DFT results

Within r2SCAN meta-GGA, ClLuMoO4 (P-1) is found to have a lutetium electric field gradient (Vzz) of -10.9 ×10²¹ V/m², a (Vxx − Vyy)/Vzz at the Lu site of 0.51, a Lu quadrupolar coupling magnitude of 918 MHz, a highest nuclear quadrupole resonance frequency of lutetium of 191 MHz, a molybdenum electric field gradient (Vzz) of 3.71 ×10²¹ V/m² and a (Vxx − Vyy)/Vzz at the Mo site of 0.32.